Calculated properties

tetragonal HfZr4Ag (P4/mmm, No. 123) | DFT-PBEsol | C33 141.7 GPa | C44 57.30 GPa | polycrystalline Poisson's ratio ν (Hill average) 0.338 | polycrystalline longitudinal elastic wave velocity vl 4.266 km/s | isotropic aggregate VS 2.109 km/s | θD^el 254.9 K